DFT results

Calculations on Ba2O6SbZr (space group R3) with HSE06 yield a calculated smallest direct gap of 3.29 eV and a calculated electronic band gap Eg with SOC included of 3.13 eV.

With HSE06, we obtain for Al3CaF12NO (space group R3m) a calculated smallest direct gap of 3.93 eV.

With HSE06+D3, we obtain for Be2Mg3P2S2 (space group P-3m1) a calculated smallest direct gap of 3.35 eV, a density ρ of 2.67 g/cc and an energy above the convex hull of competing phases of 15 meV per atom.

With HSEsol, we obtain for CsS4ScSn (space group C2/m) a calculated smallest direct gap of 1.57 eV, a calculated electronic band gap Eg with SOC included of 1.56 eV, a density ρ of 3.60 g/cc and an energy above the convex hull of competing phases of 3 meV per atom.